{"formula": "low-density a-InGaZnO4 (ρ = 4.75 g/cm³)", "case": "O atom (bonded to 1 In, 1 Ga and 1 Zn; 3.22 Å from the defect) at an O vacancy holding two H (charge +2; as one H on metal and a hydroxyl; the missing O was bonded to 2 In and 1 Zn; nearest metals In at 2.0 Å, Zn at 2.5 Å, Zn at 2.8 Å, Zn at 3.7 Å and Ga at 4.0 Å)", "xc": "LAK on r²SCAN geometries", "remark": "such values missed their lab check; a learned potential made the glass; includes a lasting rearrangement of the glass", "¹⁷O quadrupolar coupling constant C_Q [MHz]": 5.36}